Within r²SCAN, a Ba substitutional on Y in YAgSe2 in P-421m, no. 113 (12.5% Ba) is found to have a unit-cell parameter a of 6.894 angstrom, a c-axis lattice parameter of 4.297 angstrom, an average distance from the dopant site to its 6 nearest neighbors of 3.139 angstrom and a per-atom volume change ΔV/V0 of 3.814 %.
Within r²SCAN, BaInTeO6 in P312 is found to have a formation energy of -1.69 eV per atom.
A neutral Sn vacancy in PbSn2SSe2 in I4/mmm (30-atom cell, from the pure elements) was studied in PET-OMat-S (machine-learned potential), where its defect formation energy equals 0.70 eV.
Within r²SCAN, a Sb substitutional on Ni (site 2 of 2) in nickel(II) tungstate (NiWO4) in C2/m, no. 12 (1 in 4) is found to have an energy of substitution of 2.83 eV.
Within MS1, an ultrathin sheet of NaH3O2 in Pbca, no. 61 (1 layer) is found to have a conduction-band effective mass of 0.72 m_e.
An In substitutional on Si in Li2CdSiO4 in Pmn21, no. 31 (1 in 4) was studied in PBEsol+D3(BJ), where its total magnetic moment per cell equals 0.998 μ_B and its largest atomic spin magnetic moment equals 0.158 μ_B.
Within GGA-PBEsol, LaYMg2Cd4 in P4/mmm, no. 123 is found to have an elastic tensor component C33 of 79.42 GPa, an elastic tensor component C44 of 38.95 GPa, a Γ-point frequency of the computational cell's topmost phonon branch of 198.5 cm^-1, a mixing energy relative to LaYCd6 and LaYMg6 in the P4/mmm structure of -95.73 meV atom⁻¹, a Hill-averaged Poisson ratio of 0.295 and a longitudinal sound velocity vl (polycrystalline) of 3.837 km/s.
La2Zr2O5Te2 (101) in I4/mmm, no. 139 (12.2 Å film) was studied in r²SCAN, where its E_surf equals 0.75 J m⁻².
Within HSE, a neutral Te antisite on the Be site in Mg2BeCd3Te6 in P3m1, no. 156 (48-atom cell) is found to have a mean outward relaxation of the nearest neighbours around the defect of 0.377 angstrom and a maximum displacement of a host atom from its unrelaxed position of 0.421 angstrom.
Within r2SCAN+SOC, a Sr substitutional on Ba (16-fold site) in Ba5Al6 in P-6m2, no. 187 (1 in 15) is found to have a DOS within ~0.4 eV of EF of 0.634 states/eV per atom.
Within BEEF-vdW, Se substituting for S (5-fold site) in In3S4 in P-1 (1 in 20) (remark: doubtful: the cells may differ in a second way, such as a distortion that only some of them made, so their differences needn't come from the stated change) is found to have an energy of substitution of 0.14 eV.
A P substitutional on N (next to 1 Cr) in LaZr2CrN4 in P21/m, no. 11 (1 in 16) was studied in HSE (remark: doubtful), where its energy of substitution equals -0.73 eV.
Within DFT-LDA, a Na substitutional on Sc in CrB-type scandium monosilicide in Cmcm, no. 63 (1 in 14) is found to have a DOS within ~0.4 eV of EF of 0.538 states/eV per atom.
Within MACE-MPA-0 (machine-learned potential), Zr2TiNi in P4mm, no. 99 is found to have an elastic tensor component C44 of 38.28 GPa, a Hill-averaged Poisson ratio of 0.370, a longitudinal sound velocity vl (polycrystalline) of 4.716 km/s, a vt (polycrystal) of 2.141 km/s and a ΘD (elastic) of 273.2 K.
Ni7As2Te in I4/mmm, no. 139 was studied in GGA-PBEsol, where its bulk modulus B0 equals 175 GPa.
WRh5 (010) in Amm2, no. 38 (4.1 Å film) was studied in GGA-PBEsol, where its WF equals 4.57 eV.